Computed values

BaMg₅Tl₂ (Immm), (010)-oriented surface by r2SCAN => surface energy σ 0.62 J/m2
Ir3Si on amorphous HfO2 by r2SCAN (remark: a learned potential made the glass) => work function of the separated electrode 4.99 eV, ideal work of separation with unrelaxed surfaces 1.86 J/m2
PrPt₂ (110) [Fd3̄m]/Ta (110) [Im3̄m] junction by r2SCAN+rVV10 => W_sep 4.14 J/m2, shortest interatomic distance across the interface 2.49 Å, Φ(PrPt₂) − Φ(Ta) -1.48 eV
NbRh₃ (111) [Pm3̄m]/Sm (0001) [P6₃/mmc] junction by r2SCAN+rVV10 => W_sep 3.85 J/m2, shortest interatomic distance across the interface 2.63 Å, Φ(NbRh₃) − Φ(Sm) 1.59 eV
Ba₂TiO₄ (001) [P2₁/c] on top of ZnSb (001) [Pbca] by r2SCAN+rVV10 with HSE06 band edges => valence-band edge of Ba₂TiO₄ above that of ZnSb -2.53 eV, conduction-band edge of Ba₂TiO₄ above that of ZnSb 2.57 eV
Al₃Sc (111) in contact with BeO (112̄0) (wurtzite type) by r2SCAN+rVV10 => equilibrium interfacial distance d0 2.36 Å
junction between In₀.₀₆₂₅Al₀.₈₁₂₅Ga₀.₁₂₅As₀.₉₃₇₅Sb₀.₀₆₂₅ and GaAs, pseudomorphic on In₀.₀₆₂₅Al₀.₈₁₂₅Ga₀.₁₂₅As₀.₉₃₇₅Sb₀.₀₆₂₅(001) by HSE06 + spin-orbit coupling => conduction-band edge of GaAs above that of In₀.₀₆₂₅Al₀.₈₁₂₅Ga₀.₁₂₅As₀.₉₃₇₅Sb₀.₀₆₂₅ -0.317 eV, valence-band edge of In₀.₀₆₂₅Al₀.₈₁₂₅Ga₀.₁₂₅As₀.₉₃₇₅Sb₀.₀₆₂₅ above that of GaAs -0.412 eV, calculated energy gap of In₀.₀₆₂₅Al₀.₈₁₂₅Ga₀.₁₂₅As₀.₉₃₇₅Sb₀.₀₆₂₅ 1.86 eV, calculated energy gap of GaAs 1.13 eV
LaSe (100) [Fm3̄m]/LaOS (201) [Cmce] junction, coincidence cell 3 by r2SCAN+rVV10 (remark: this method failed a lab check: work of separation) => W_sep 1.61 J/m2
TiN (001) in contact with Al₂O₃ (0001) (corundum structure) by r2SCAN+rVV10 (remark: this method failed a lab check: a work of adhesion's change between two substrates) => W_sep 1.10 J/m2, effective work of adhesion min(W_sep, 2γ_metal) 1.10 J/m2, contact angle 112 degrees
TiN(001) on YF3(010) (β-YF3 structure) by r2SCAN+rVV10 => equilibrium interfacial distance d0 2.12 Å
LaS (100) [Fm3̄m]/LaH₂ (111) [Fm3̄m] junction by r2SCAN+rVV10 => W_sep 0.868 J/m2, shortest interatomic distance across the interface 2.46 Å, Φ(LaS) − Φ(LaH₂) -0.532 eV
Ta₂PtS₆ bilayer by r2SCAN+rVV10 => interlayer normal stiffness 65.1 GPa/nm, in-plane interlayer spring constant per unit area (k∥) 26.5 GPa/nm, vertical distance between the layers' facing surface atoms 2.28 Å
Co₆GaGe (P4/mmm), double counting: fixed, kelvin: 600 by r2SCAN+DMFT at 600 K with a fixed double counting, paramagnetic => paramagnetic DMFT band gap 0.0 eV
HfGe2 on Ge(110) by r2SCAN with HSE06 band edges => n-SBH 0.618 eV, p-SBH 0.0347 eV
I4/mmm K2MgH4(001) on Fd-3m Ge(100) by r2SCAN+rVV10 => shortest interatomic distance across the interface 1.84 Å, interface dipole potential -4.07 eV
Pbam PbZrO3(001) on Pbca PdSe2(001) by r2SCAN+rVV10 => W_sep 0.584 J/m2, shortest interatomic distance across the interface 2.74 Å, interface dipole potential 0.0460 eV
Im-3m Mo(111) on P63mc PbI2(0001) by r2SCAN+rVV10 (remark: this method failed a lab check: work of separation) => W_sep 0.691 J/m2
MgSiN₂ (010) [Pna2₁]/Sr₂Sn (100) [Pnma] junction by r2SCAN+rVV10 => W_sep 0.964 J/m2, shortest interatomic distance across the interface 2.46 Å, interface dipole potential 0.461 eV
GaP (100) with a GdSi overlayer by r2SCAN => interfacial energy σ -0.373 J/m2
ZrO₂–PbW interface by r2SCAN (remark: a learned potential made the glass) => work function of the separated electrode 3.98 eV, ideal work of separation with unrelaxed surfaces 0.225 J/m2
In (110) [I4/mmm]/Zr₃Si (100) [P4₂/n] junction by r2SCAN+rVV10 => W_sep 2.66 J/m2, shortest interatomic distance across the interface 2.71 Å, Φ(In) − Φ(Zr₃Si) 0.697 eV
Fm-3m Ca(111) on P213 RuSi(100) by r2SCAN+rVV10 with HSE06 band edges (remark: this method failed a lab check: a barrier's change between two metals on one substrate) => n-SBH 0.432 eV, p-SBH 0.264 eV
RbSmSe₂ (0001) [R3̄m]/BaBr₂ (001) [Pnma] junction, coincidence cell 2 by r2SCAN+rVV10 => W_sep 0.403 J/m2, shortest interatomic distance across the interface 3.11 Å, interface dipole potential -2.22 eV
Fm-3m CsH(100) on P63/mmc BaAgP(10-10) by r2SCAN+rVV10 => W_sep 0.705 J/m2, shortest interatomic distance across the interface 1.80 Å, interface dipole potential -3.00 eV